DFT results

formula & space group & theory & result \\
\hline
Ba1 Cd2 O2 S2 Sr1 & P3m1 & r²SCAN & electron eff. mass (ab plane) 0.24 mₑ; electron effective mass m$_e$* along the c direction 0.40 mₑ \\
C$_{11}$H$_{16}$O$_8$ & P2$_1$ & r2SCAN+rVV10 & electron effective mass along a 5.7 mₑ; electron m* (∥ b) 9.6 mₑ \\
Cd1 Cu2 Ge1 Te4 & I$\bar{4}$2m & r2SCAN+rVV10 & electron eff. mass (ab plane) 0.19 mₑ; electron effective mass m$_e$* along the c direction 0.25 mₑ \\
Cs1 K3 S2 & P$\bar{4}$m2 & r2SCAN+rVV10 & electron eff. mass (ab plane) 0.38 mₑ; electron effective mass m$_e$* along the c direction 0.39 mₑ \\
ZnPuF6·3H2O & C2/c & r²SCAN & electron mass 2° off the c-axis 27 mₑ \\
F8 Lu2 Sr1 & C2/m & r²SCAN & effective electron mass along c* 0.62 mₑ; electron effective mass along a 0.67 mₑ; electron m* (∥ b) 0.70 mₑ \\
O6 Sc1 Ta1 V1 & P4$_2$nm & r2SCAN+U & electron eff. mass (ab plane) 5.6 mₑ; electron effective mass m$_e$* along the c direction 2.8 mₑ \\
F2 I1 Rb1 & R$\bar{3}$m & r²SCAN & electron eff. mass (ab plane) 1.2 mₑ; electron effective mass m$_e$* along the c direction 0.60 mₑ \\
BaSrAl4O8 & P-31m & r²SCAN & electron eff. mass (ab plane) 0.43 mₑ; electron effective mass m$_e$* along the c direction 0.42 mₑ \\
Cl1 Hg2 I1 S1 & C2/m & r2SCAN+rVV10 & electron m* (∥ b) 0.23 mₑ; m$_e$* (16° from a*) 0.26 mₑ; electron mass 16° off the c-axis 0.44 mₑ \\
Ba2Te3 & P-1 & r2SCAN+rVV10 & electron effective mass at 4° from [11$\bar{1}$] 0.10 mₑ; electron effective mass at 11° from [111] 2.5 mₑ; electron effective mass at 12° from [1$\bar{1}$0] 5.2 mₑ \\
Ba1 C2 F2 O6 Pb2 & R$\bar{3}$m & r2SCAN+rVV10 & electron eff. mass (ab plane) 1.0 mₑ; electron effective mass m$_e$* along the c direction 2.8 mₑ \\